formula, method, distance to the nearest Ag atom (at the easiest hop's saddle) [Å], height above the clean surface's outermost atom (at the easiest hop's saddle) [Å], Bader charge (at the easiest hop's saddle) [e], magnitude of its Hirshfeld spin moment (at the easiest hop's saddle) [μB]
isolated Cu adatom on Ag(110), r²SCAN+rVV10, 2.48, 0.90, 0.05, 0.00